{"formula": "HfO2", "sg": "No. 29", "case": "complex of a C atom occupying an O lattice site and a Sc atom occupying a Hf lattice site, charge 0, spin 1/2, on the O site with 3 Hf at a mean 2.10 Å, about C1 symmetry, nucleus: Hf with 7 O at 2.03 to 2.25 Å, 4.64 Å from the atom with the most spin", "xc": "r²SCAN on HSE06 geometries", "remark": "this charge is never the stable one; the electron may be partly the host's own; the isotropic part lacks core polarization", "A_iso(¹⁷⁷Hf) [MHz]": 11.2, "¹⁷⁷Hf dipolar HFC A_dip (A∥ = A_iso + 2A_dip) [MHz]": 0.56}